Calculated properties

orthorhombic ZnSiN2 (Pna21), -1% biaxial strain in the (010) plane
functional: DFT (PBE)
remark: without LO-TO splitting
highest zone-center phonon: 924 cm⁻¹

Mn$_7$Co (Pmmm)
functional: PET-OMat-S (machine-learned potential)
bulk modulus: 93 GPa

Cd$_2$SnZnO$_4$ (Pm), under biaxial strain of +2.4% in the (001) plane
functional: MACE-MPA-0+D3(BJ) (machine-learned potential)
energy relative to the unstrained cell: 5.899 meV/atom
mean in-plane stress, positive in tension: 2.569 GPa

Zr$_2$CN (P4/mmm), under +1.2% shear between [110] and [001]
functional: CHGNet 0.3.0 (machine-learned potential)
energy relative to the unstrained cell: 0.357 meV/atom
shear stress: 0.762 GPa

Ta$_5$Ge$_3$ (I4/mcm)
functional: DFT (PBE)
remark: doubtful: it includes the strain energy of another functional's geometry
formation energy: -0.33 eV per atom

MoWO$_6$ (P4mm), under biaxial strain of -0.8% in the (001) plane
functional: PBE0@PBE
calculated band gap: 2.37 eV

Ga$_2$AlBAs$_4$ (Pmm2)
functional: r2SCAN+D3(BJ)
remark: doubtful
electron effective mass: 0.20 electron masses

Nb$_2$WMoS$_6$Se$_2$, two-dimensional crystal, biaxial in-plane strain ε = -0.75%
functional: DFT-LDA
density of states within about 0.2 eV of the Fermi level: 0.531 states/eV per atom

SrGeP2 (P3m1)
functional: PET-OMat-S (machine-learned potential)
lowest optical phonon at the zone centre (negative if imaginary): 28.58 cm⁻¹

ZrSiC$_2$ (R3m), under biaxial strain of +3% in the (0001) plane
functional: GW (G0W0@PBEsol)
calculated band gap: 1.57 eV

Zn$_2$NiO$_3$ (P-3m1), under biaxial strain of -3% in the (0001) plane
functional: HSE06 hybrid DFT
magnetic moment: 0.00 μB per atom

TiVO$_4$ (Pc), under biaxial strain of +1.5% in the (001) plane
functional: DFT-LDA
density of states within about 0.4 eV of the Fermi level: 0.367 states/eV per atom
spin polarisation near the Fermi level: 75.01 %
largest spin moment on one atom: 0.887 μB